First-principles data

When AuCuGe<sub>2</sub> (P-3m1) is calculated with GGA-PBEsol, the Debye temperature Θ<sub>D</sub> from the average sound velocity is 225.9 K.
When AlNbC<sub>2</sub> (P-6m2) is calculated with GGA-PBE, the N(E) within ~0.2 eV of E<sub>F</sub> is 0.123 states/eV per atom.
When Nb<sub>2</sub>RuC (P6<sub>3</sub>/mmc) is calculated with MACE-MPA-0 (machine-learned potential), the elastic modulus C<sub>44</sub> is 48.81 GPa, the Hill-averaged Poisson ratio is 0.360, the polycrystalline P-wave velocity is 5.968 km s⁻¹, the v<sub>t</sub> (polycrystal) is 2.794 km s⁻¹ and the Debye temperature Θ<sub>D</sub> from the average sound velocity is 387.6 K.
We ran GGA-PBE on CoTe (P63/mmc) and found that its lowest ω<sub>opt</sub>(Γ) (< 0 if imaginary) is 115.0 cm^-1.